First-principles data

| compound | symmetry | case | method | remark | result |
|---|---|---|---|---|---|
| MgScNi intermetallic | Cmcm, No. 63 | (001)-oriented surface, 5.7 Å film | DFT-HSE06 | doubtful: it includes the strain energy of another functional's geometry | surface energy γ 1.29 J/m^2 |
| HfCl2Br2 | P2/c, No. 13 | S_Br, 1 in 12 | DFT-r2SCAN | - | cell spin magnetic moment 1 μB; maximum local spin moment 0.607 μB |
| B2 VRu | Pm-3m | K substituting for V, 1 in 16 | DFT-HSE06 | - | D(E) averaged from about 0.4 eV below to about 0.4 eV above E_F 0.800 states/eV per atom |
| SrMg2InSn intermetallic | I4mm, No. 107 | - | HISS | - | calculated band-gap energy 0.00 eV |
| Rh2In2Sn intermetallic | - | (10-10) slab, about 8 Å thick (on the ordered crystal's own axes), with Ga for the outermost In | optB88-vdW | - | work function 4.64 eV |
| magnesium mercury zinc telluride (MgHgZn2Te4) | P3m1, No. 156 | neutral V_Zn (site 1 of 2), 32-atom cell, from the pure elements | DFT-r2SCAN | doubtful | E_f 2.37 eV |
| wolframite-type MgWO4 | P2/c | Re substituting for Mg, 1 in 4 | DFT-PBEsol | - | substitutional energy 6.27 eV |
| AuGa intermetallic | Pnma, No. 62 | Si_Ga, 25% Si | AM05 | - | D(E) averaged from about 0.4 eV below to about 0.4 eV above E_F 0.291 states/eV per atom |
| ScNi | Pm-3m | (110) surface, 4.4 Å film | DFT-PBEsol | - | work function 3.28 eV |
| TiAl2 | I41/amd | neutral Al vacancy (next to 6 Al and 6 Ti), 24-atom cell | TPSS | - | D(E) averaged from about 0.4 eV below to about 0.4 eV above E_F 0.520 states/eV per atom |
| 2H delafossite silver aluminate(10-10) surface | - | 5.0 Å film | DFT-PBEsol | - | EA 3.94 eV |
| BaMgZn2Ga2 intermetallic | P-3m1, No. 164 | neutral V_Ga, 24-atom cell | DFT-HSE06 | - | D(E) averaged from about 0.4 eV below to about 0.4 eV above E_F 0.378 states/eV per atom |